DFT results

amorphous In-Zn oxide (In:Zn = 2:1), O atom (neighbours Zn at 2.05 Å (which has 5 O), In at 2.13 Å (6 O), In at 2.15 Å (6 O), In at 2.17 Å (6 O)), defect-free, quenched sample 3, 1 eV broadening, energy scale calibrated to ZnO's measured peak
functional: LAK with a full core hole on r2SCAN geometries
remark: such values missed their lab check; a learned potential made the glass
onset of the O K-edge absorption (where the cross-section reaches 0.25 Mb): 531.64 eV
centroid of the O K-edge absorption (over 528 to 548 eV): 538.33 eV
peak energy of the O K-edge absorption (1st of 2 peaks): 533.1 eV
peak energy of the O K-edge absorption (2nd of 2 peaks): 540.0 eV

CH3 adsorbed on Mo(321) already carrying 3.0 (CH3)3CN adsorbates per square nanometre, slab cell with a surface area of 1.67 nm²
functional: rev-vdW-DF2
remark: this method missed its lab check on clean surfaces; the layer has a lower arrangement that the search missed; the search may have missed a lower arrangement of the layer
adsorption energy (negative if bound): -2.70 eV

aqueous cleavage of the Si-Si bond of Si(OH)-Si at a corner of a ten-atom cage cut from silicon and capped with H, as on a (111) face (a cluster model of silicon) by acid hydrolysis with H3O⁺, 3 additional explicit water molecules, 1 M etchant, direct pathway without adduct formation
functional: PBE0-D3(BJ)/SMD//B3LYP-D4
remark: this method missed its lab check; probably too high, as the hydronium must stay beside the bond
Gibbs energy barrier at 25 °C (largest rise from the reactants or any minimum reached first): 155.7 kJ/mol
log10 of the Eyring rate per bond in s⁻¹ (25 °C, 1 mol/L of etchant): -14.5

the second intermediate in the aqueous cleavage of the Sn-O bond of Sn(OH)3-OSn(OH)3 (a cluster model of SnO2) by HF2⁻, 3 further explicit waters, etchant at 1 mol/L, a path on which the metal first binds the new group; at this point: with the bond whole and a new group other than water on the metal
functional: ωB97M-V/SMD//B3LYP-D4
Sn-O Wiberg bond order (bond to the leaving group): 0.37

Pt (Fm-3m), substitutional Si solute on the Pt site at a coherent (111) twin boundary
functional: RPBE on r2SCAN geometries
remark: not checked against measurements; a lower structure may be missing
segregation energy (on the site nearest the fault plane, negative if bound): -0.034 eV

O-on-N substitution close to the Al2O3/GaN(0001) heterointerface, depth 0.9 Å in the GaN, Ga-polar (0001) face against Al2O3, interface 1
functional: TASK
remark: one site in one model; one charge is only metastable; the same calculation in HSE06 missed its lab check
transition level above valence band of GaN (+1/0): 3.60 eV

hydroxylated (-111) face of monoclinic-phase ZrO2 bearing 4.5 bridging OH groups per square nanometer, Zr atom (in C5H5Zr; bonded to 5 C, and to 3 O of the surface) of the adsorbed product of the step O-H* + (O)2Zr(C5H5)(NMe2)* → (O)3Zr(C5H5)* + HNMe2 (earlier: ZrCp(NMe2)3 binds at O-H and loses NMe2 as HNMe2, then the grafted group loses NMe2 as HNMe2 to another O-H), adsorption density 0.75 nm⁻²
functional: r2SCAN on r2SCAN+rVV10 geometries
remark: the product may have lower forms
Bader charge of Zr (ground state): 2.40 e
Bader charge of Zr (with the core hole, counting its charge): 2.38 e
adsorbate's gain of Bader electrons with the core hole (which overstates the charge transfer): 0.64

third saddle point along the aqueous-phase hydrolysis of the Si-N bond of the SiF3-N(SiH3)2 cluster (silicon nitride model), 6 further explicit waters, in pure water, associative path; at this point: H transfer
functional: B3LYP-D4/C-PCM
Si-N distance (bond to the leaving group): 1.823 Å
magnitude of the imaginary frequency: 931 cm-1

silicon (100) (clean p(2×2) buckled-dimer starting surface, added fluorine coverage 13.5 nm⁻²), one impact of a neutral 25 eV H atom, normally incident, aimed 0.72 Å from F at height 1.0 Å and 1.81 Å from Si at depth 0.2 Å, substrate temperature 0 K, depths relative to the highest substrate atom, negative above it
functional: r2SCAN molecular dynamics
remark: one trajectory, not a mean
gain in potential energy (at 0.1 fs): -0.01 eV
gain in potential energy (at 1 fs): 0.03 eV
gain in potential energy (at 2 fs): 0.34 eV
gain in potential energy (at 2.9 fs): 1.30 eV
gain in potential energy (at 3.8 fs): 2.71 eV
gain in potential energy (at 4.8 fs): 1.38 eV

Ta2AlC (P63/mmc), Zn on C's site
functional: r²SCAN
remark: not checked against measurements
solution energy (against bulk Zn and diamond): 5.52 eV

β-Si3N4 (P63/m), Sr on Si's site, charge -2, Sr relaxed off the site, like an interstitial beside a vacancy, no free-carrier scattering, 1e20 defects/cm³
functional: HSE06 (partly with r2SCAN force constants) + T-matrix and Boltzmann transport
remark: the same calculation in r2SCAN missed its lab check on dopants that give free carriers; the defect's scattering is probably a little low; this method makes the pure crystal's conductivity far too high
mean phonon-defect scattering rate from the force-constant change alone (2 THz): 1.7 ns⁻¹
mean phonon-defect scattering rate from the force-constant change alone (3 THz): 22 ns⁻¹
mean phonon-defect scattering rate from the force-constant change alone (4 THz): 90 ns⁻¹
mean phonon-defect scattering rate from the force-constant change alone (6 THz): 190 ns⁻¹
mean phonon-defect scattering rate from the force-constant change alone (8 THz): 220 ns⁻¹
mean phonon-defect scattering rate from the force-constant change alone (12 THz): 200 ns⁻¹

the reaction SiH2CH3* → CH3* + SiH2* on Ni/Si-terminated NiSi(010) (axes b < a < c)
functional: rev-vdW-DF2
remark: not checked against measurements; a bond is so stretched that an adsorbate may be little more than its pieces
reaction energy (each species adsorbed separately): -0.46 eV

the reaction HCN* → CN* + H* on Al-terminated D023-ZrAl3(110)
functional: optB88-vdW//rev-vdW-DF2
remark: the same calculation in rev-vdW-DF2 missed its lab check
activation barrier from the adsorbed reactant: 1.07 eV
energy of the transition state relative to the gas-phase reactant: -0.79 eV

normal spinel MgAl2O4, Fe interstitial
functional: DD-RSH-CAM
remark: a lower state may be missing; a charge may not be stable; the carriers may be the host's own; this method missed its lab check
highest stable charge: 4 e

amorphous oxide with a metal composition of In:Ga:Zn = 5:1:3, O atom (bonded to 2 In and 2 Zn; 3.88 Å from the defect) at an O vacancy holding one H (charge -1; as H on metal; the missing O was bonded to 2 In and 2 Zn; nearest metals In at 1.6 Å, In at 2.0 Å, Zn at 2.1 Å, Zn at 3.2 Å and Zn at 3.5 Å)
functional: HSE06 on r2SCAN geometries
remark: such values missed their lab check; a learned potential made the glass; metals trap two of the electrons, and in HSE06 such forms are almost never as stable as charge +1; the sign means little, as η is near 1
quadrupole coupling C_Q of ¹⁷O: 1.94 MHz

gas-phase protolysis ScCp3 + CH3OH → Sc(CH3O)Cp2 + CpH
functional: ωB97X-D3(BJ)
activation entropy at 298 K and 1 bar (from separated reactants, singlet path): -161.8 J/(mol K)
zero-point contribution to the activation enthalpy (from separated reactants, singlet path): -9.3 kJ/mol